Calculated properties

RPBE on r2SCAN+rVV10 geometries gives an orthorhombic (Pca2_1) Hf0.5Zr0.5O2(001) ferroelectric capacitor with Ti-terminated TiN(111) electrodes at zero bias (8 cation planes thick, ordered alloy, rock-salt TiN strained to fit the film, abrupt single-domain model, polarization counted from cubic fluorite, with Y in place of all the outermost cations and 1/2 O removed for each outermost cation at its top interface, polarized away from the top interface) (remark: not checked against measurements; the film became distorted at an interface; the reference film became distorted at an interface) a ΔΦBn (top interface, vs. stoichiometric interface) of 0.87 eV.

r2SCAN+rVV10 gives a shorted capacitor of wurtzite Al0.67Sc0.33N (0001) between Ti-ended TiN(111) electrodes (8 cation planes thick, ordered alloy with zigzag chains of the rarer cation, rock-salt TiN strained to fit the film, abrupt single-domain model, with 1/3 H added for each outermost cation at its top interface, polarized away from the top interface) (remark: not checked against measurements; the electrode is strained by up to 5.6%) a ΔΦBn (top interface, vs. stoichiometric interface) of 0.02 eV.

r2SCAN+rVV10 gives an orthorhombic (Pca2_1) Hf0.5Zr0.5O2(001) ferroelectric capacitor with O-terminated RuO2(100) electrodes at zero bias (8 cation planes thick, ordered alloy, rutile RuO2 strained to fit the film, abrupt single-domain model, polarization counted from cubic fluorite, with 1/2 H added for each outermost cation at its top interface, polarized away from the top interface) (remark: not checked against measurements; sensitive to spin; sensitive to spin in the reference capacitor; the reference film became distorted at an interface) a ΔΦBn (top interface, vs. stoichiometric interface) of -0.61 eV.

PBEsol on r2SCAN+rVV10 geometries gives a shorted capacitor of polar (Pca21) HfO2 (001) between Ti-ended TiN(111) electrodes (8 cation planes thick, rock-salt TiN strained to fit the film, abrupt single-domain model, polarization counted from cubic fluorite, with 1/2 O added and 1/2 H added for each outermost cation at its top interface, polarized toward the top interface) (remark: not checked against measurements) a ΔΦBn (top interface, vs. stoichiometric interface) of -0.09 eV.

RPBE on r2SCAN+rVV10 geometries predicts that a shorted capacitor of polar (Pca21) ZrO2 (001) between W(110) electrodes (8 cation planes thick, bcc W strained to fit the film, abrupt single-domain model, polarization counted from cubic fluorite, with 1 O added for each outermost cation at its top interface, polarized away from the top interface) (remark: not checked against measurements) has a ΔΦBn (top interface, vs. stoichiometric interface) of 0.28 eV.

PBEsol on r2SCAN+rVV10 geometries gives an orthorhombic (Pca2_1) Hf0.5Zr0.5O2(001) ferroelectric capacitor with O-terminated IrO2(100) electrodes at zero bias (8 cation planes thick, ordered alloy, rutile IrO2 strained to fit the film, abrupt single-domain model, polarization counted from cubic fluorite, with 1 O added for each outermost cation at its top interface, polarized toward the top interface) (remark: not checked against measurements; carriers spilled into the film in r2SCAN+rVV10, so barriers and fields reflect a pinned band edge, not the interface; the reference film became distorted at an interface) a ΔΦBn (top interface, vs. stoichiometric interface) of 3.07 eV.

r2SCAN+rVV10 predicts that an orthorhombic (Pca2_1) Hf0.5Zr0.5O2(001) ferroelectric capacitor with W(110) electrodes at zero bias (8 cation layers, chemically ordered alloy, body-centered cubic W strained into lattice match with the film, sharp-interface monodomain model, P relative to Fm-3m fluorite, top-interface O excess of 1/2 per terminating cation, polarized from bottom to top) (remark: not checked against measurements) has a ΔΦBn (top interface, vs. stoichiometric interface) of -0.58 eV.

LDA on r2SCAN+rVV10 geometries gives a shorted Hf0.5Zr0.5O2-based FeCAP (Pca21 phase, (111) orientation) with Rh(111) electrodes (6 cation planes thick, ordered alloy, fcc Rh strained to fit the film, abrupt single-domain model, polarization counted from cubic fluorite, with 1/2 O removed for each outermost cation at its top interface, polarized away from the top interface) (remark: not checked against measurements) a ΔΦBn (top interface, vs. stoichiometric interface) of -0.26 eV.